At the DFT-PBEsol level, Al at the Zn position (AlZn) in MgO<sub>6</sub>Sn<sub>2</sub>Zn (R3) (1/4 substitution) shows a lattice constant a of 5.292 Å, a cell length c of 14.03 Å, an average nearest-neighbor distance at the 3-coordinate dopant site of 1.930 Å and a volume change per atom of -0.342 %.
According to hybrid DFT (HSE06), Ag<sub>2</sub>Cl<sub>6</sub>Re (R-3) (remark: not the ground state) has a calculated max. energy gap near E<sub>F</sub> of 2.550 eV, a calculated highest occupied to lowest unoccupied eigenvalue gap of 2.550 eV and a maximum local spin moment of 2.638 μ_B.
According to AM05, BiSb3I12 (R3) has a calculated energy band gap of 2.1 eV.
At the DFT-PBEsol level, a (110)-oriented C<sub>3</sub>HfTa<sub>2</sub> surface (I4/mmm) (9.0 Å thick film) shows a density of states within about 0.2 eV of the Fermi energy of 0.217 states/eV per atom.
When Al (Fm-3m) is measured, the mean surface energy is 0.98 J/m². At the DFT (r2SCAN) level, a (111)-oriented fcc Al surface (11.7 Å thick film) shows a surface energy σ of 0.9 J m-2.
According to vdW-DF-C09, a (0001)-oriented Ba<sub>3</sub>GaN<sub>3</sub> surface (P6<sub>3</sub>/m) (8.5 Å thick film) has a conduction band minimum below the vacuum level of 1.8 eV.
According to DFT-PBE, ordered InSb<sub>0.75</sub>P<sub>0.25</sub> (P-43m) (remark: doubtful) has a transverse elastic wave velocity in the polycrystal of 1.700 km/s and a θ<sub>D</sub> from the mean sound velocity of 175.6 K.
At the PET-MAD-S 1.6+D3(BJ) (machine-learned potential) level, the (11-20) surface of Al2PSb (R3m) (8.2 Å film) shows a surface energy σ of 0.8 J m-2.
At the PET-MAD-S 1.6+D3(BJ) (machine-learned potential) level, a two-dimensional structure of ordered Mg<sub>0.5</sub>Zn<sub>0.5</sub>I<sub>2</sub> (P2/m) (layer number N = 1) shows an energy of cleavage of 0.2 J m-2.
At the hybrid DFT (HSE06) level, Al<sub>3</sub>InN<sub>6</sub>Sc<sub>2</sub> (C2/m) shows a calculated energy band gap of 3.3 eV.
At the DFT (r2SCAN) level, a (010)-oriented Si<sub>4</sub>TaW surface (Cmmm) (12.0 Å thick film) shows an electron work function of 4.3 eV.
At the HSE06@PBE level, a two-dimensional structure of AgBP<sub>2</sub>S<sub>6</sub> (C2) (layer number N = 1) shows a calculated smallest valence-to-conduction band gap at the same k-point of 2.311 eV.